Simulation summary

Within transition-state theory with Eckart tunneling on PBE0-D3(BJ)//ωB97X-D3(BJ), the Ti(CH3)Cl2 + CH3Cl abstraction channel of the gas-phase Ti(CH3)Cl3 + CH3 reaction (remark: not checked against measurements) is found to have a log10 of the bimolecular rate constant in cm³/(molecule·s) at 100 °C (high-pressure limit) of -19.0, a log10 of the bimolecular rate constant in cm³/(molecule·s) at 200 °C (high-pressure limit) of -17.6, a log10 of the bimolecular rate constant in cm³/(molecule·s) at 300 °C (high-pressure limit) of -16.6 and a log10 of the bimolecular rate constant in cm³/(molecule·s) at 400 °C (high-pressure limit) of -16.0.
an N dangling bond (backed by three Ga) with added OH near the interface of Si3N4 on the polar faces of GaN (1.0 Å into the GaN from interface 2, the N face, (000-1), of GaN against Si3N4) was studied in TASK (remark: one site in one model; one charge is only metastable; the glass itself may hold the carrier; a lower structure may be missing; a nearby site is lower; a lower state of another sort isn't counted; its depth differs with its charge; the same calculation in HSE06 missed its lab check), where its thermodynamic charge transition level ε(+1/0) referenced to the GaN valence band maximum equals -0.14 eV.
the reaction cyclo[C(CH3)(SiI2)CHCHCHCH]* → cyclo[C(CH3)(SiI)CHCHCHCH]* + I* on Sc/Si-terminated ScSi(010) (axes c < a < b) was studied in harmonic transition-state theory on rev-vdW-DF2 (remark: this method missed its lab check on barriers; further bonds break past the saddle), where its log₁₀(k_−1/s⁻¹), reverse step, per site with θ = 1 for each reacting adsorbate, T = 300 °C equals 5.3.
Within DD-PBE0 on HSE06 geometries, Cu(Ge) in tetragonal germanium oxide (charge +1, spin 2, about C2v symmetry, nucleus: Ge with 6 O at 1.82 to 1.98 Å, 2.94 Å from the atom with the most spin, mean of 2 alike) (remark: the isotropic part lacks core polarization) is found to have an isotropic hyperfine coupling A_iso of the ⁷³Ge nucleus of 3.29 MHz and an anisotropic ⁷³Ge hyperfine coupling constant b (A∥ = a + 2b) of -0.09 MHz.
Within r²SCAN+rVV10, a shorted FeCAP made of (001)-oriented Pca21 HfO2 and Mo(110) electrodes (8 cation planes thick, bcc Mo strained to fit the film, abrupt single-domain model, polarization counted from cubic fluorite, with 1/2 O removed for each outermost cation at its top interface) (remark: not checked against measurements; such voltages were far off in lab checks, mostly with the wrong sign) is found to have a V_bi at D = 0 (top electron barrier minus bottom) of -0.78 V.
the reaction Ni(tmeda)Cl2* → Ni(CH3N(CH2)CH2CH2N(CH3)CH3)Cl2* + H* on Al/Ni-terminated NiAl(110) precovered with 11.0 H per nm² (1.64 nm² cell, tmeda: tetramethylethylenediamine) was studied in harmonic transition-state theory on rev-vdW-DF2 (remark: this method missed its lab check on clean surfaces' barriers; any barrier to entering the layer is left out; may be too fast, as any rise to the separated fragments isn't counted), where its log10 of the reactive uptake coefficient at 300 °C, excluding site blocking by the layer equals -2.6.
Mg on Ti's site in amorphous Ru50Ti50 (mean over sites) was studied in r2SCAN (remark: not checked against measurements; a learned potential made the glass; only 1 site gave a value; sites were chosen for an easy hop of the host's atom), where its E_bind to an adjacent Ti vacancy (> 0 for attraction) equals 0.01 eV and its E_m into a neighbouring V_Ti equals 0.40 eV.
Within r2SCAN, CoAl (space group Pm-3m) (in compression along [100], other stresses relaxed) (remark: run without spin, though a magnetic state lies lower at the highest stress; past the first instability in r2SCAN) is found to have an interatomic distance of the Co-Co neighbours stretched most by the load at 8% strain in compression of 2.882 Å, an interatomic distance of the Co-Co neighbours stretched most by the load at 10% strain in compression of 2.900 Å, an interatomic distance of the Co-Co neighbours stretched most by the load at 12% strain in compression of 2.918 Å, an interatomic distance of the Co-Co neighbours stretched most by the load at 14% strain in compression of 2.938 Å, an interatomic distance of the Co-Co neighbours stretched most by the load at 16% strain in compression of 2.960 Å and an interatomic distance of the Co-Co neighbours stretched most by the load at 18% strain in compression of 2.984 Å.
Within r²SCAN+rVV10 on rev-vdW-DF2 geometries, an ordered monolayer of C6H6O (R-OH → RO* + ½ H2, R = phenyl) on bare Pt(111) substrate (3.75 molecules per nm², 1 per cell) (remark: this kind of calculation missed its lab check; such changes were mostly too negative) is found to have a work function change upon coating of -2.01 eV.
Within DD-PBE0, fluorine substituting for oxygen in amorphous gallium zinc oxide with Ga:Zn = 1:2 (at an O site originally bonded to Ga at 1.89 Å, Ga at 1.95 Å, Zn at 2.09 Å, Zn at 2.15 Å) (remark: a learned potential made the glass; not checked against measurements; one site in one model; may include the glass's own relaxation) is found to have a transition level ε(-/+) measured down from the CBM of 0.34 eV.
Al(N) in w-aluminium nitride (net spin 2 μB at charge +2 and 3 μB at charge +1) was studied in r2SCAN (remark: such values missed their lab check), where its Franck–Condon energy E_FC in final charge state +2, from the ground-state geometry of initial charge state +1 equals 1.01 eV, its mean number of phonons emitted (Huang–Rhys factor) on relaxing in charge state +2 from the charge +1 geometry equals 27, its energy of the effective phonon mode at charge +2, 1D configuration coordinate for the +2/+1 transition equals 32 meV, its Franck–Condon energy E_FC in final charge state +1, from the ground-state geometry of initial charge state +2 equals 1.28 eV, its mean number of phonons emitted (Huang–Rhys factor) on relaxing in charge state +1 from the charge +2 geometry equals 39 and its energy of the effective phonon mode at charge +1, 1D configuration coordinate for the +2/+1 transition equals 29 meV.
Within ωB97X-D3(BJ), the TS of the protolysis Ir(CH3O)2F4(g) + CH3OH(g) → Ir(CH3O)3F3(g) + HF(g) (quartet path) is found to have an absolute frequency of the imaginary mode of 144 1/cm, a net charge of the first reactant fragment from Hirshfeld population analysis of -0.29 e and a net spin population on the first reactant fragment of 2.00.
Within PBEsol ΔSCF on HSE06 geometries, a Ge atom (bonded to 2 Si at 2.42 to 2.48 Å and 1 Ge at 2.51 Å; 0.0 Å from the defect's centre; 0.9 Å into the Si0.25Ge0.75 from the interface) at a Ge dangling bond (backed by two Si and one Ge) (charge -1; 0.9 Å into the Si0.25Ge0.75 from the interface) in a stack of SiO2 on relaxed Si0.25Ge0.75(001) (remark: atoms' shifts narrowly missed their lab check; one small model of the interface; the alloy is an ordered stand-in) is found to have a Ge 2p core-level shift (CLS) from the mean binding energy inside the Si0.25Ge0.75 in the absence of the defect of -1.22 eV, a Ge 2p core-level shift in the initial-state approximation, relative to the average for atoms inside the Si0.25Ge0.75 in the absence of the defect of -1.27 eV and a core-hole screening term in the germanium 2p photoemission shift from the mean line inside the Si0.25Ge0.75 before the defect is introduced of 0.05 eV.
one Se atom on free-standing graphene with a single C vacancy whose 3 rim atoms are replaced by N was studied in r²SCAN+rVV10 (remark: bonds of the sheet break open; the atom probably desorbs more easily than it passes), where its zero-point vibrational correction to the crossing barrier from the adsorbed minimum equals 0.01 eV.
Within binary-encounter-Bethe (BEB) theory on G0W0 levels//ωB97X-D3(BJ), gaseous Ru(C2H4)(CO)2 (name: dicarbonyl(ethylene)ruthenium) (remark: not checked against measurements) is found to have a total electron ionization (EI) cross-section maximum of 18.6 Å² and an electron ionization (EI) cross-section peak energy of 78 eV.
Within HSE06, an Y(Al)-H(i) pair in alpha-aluminium oxide (space group No. 167) (charge 0, spin 1/2, about C1 symmetry, nucleus: O with 3 Al at 1.83 to 1.96 Å, 1 H at 2.00 Å and 1 Y at 2.07 Å, 2.0 Å from the atom with the most spin) (remark: this charge is never the stable one) is found to have a p contribution to the site's PAW-sphere spin magnetisation of 0.037 electrons.